(SF3)(BF4) (trifluorosulfonium tetrafluoroborate) in I-42m, element: S; BSE on r2SCAN; energy of the first S K-edge peak below the conduction band minimum (BSE) 8.4 eV; X-ray linear dichroism (XLD) at the sulfur K edge 0.91 Mb